{"formula": "cubic Al2Y6BC", "sg": "No. 225", "xc": "r²SCAN", "ρ [g/cc]": 4.17, "energy relative to competing phases [meV/atom]": 97, "E_coh per atom [eV/atom]": 4.94, "D(E_F) [per eV per atom]": 0.73}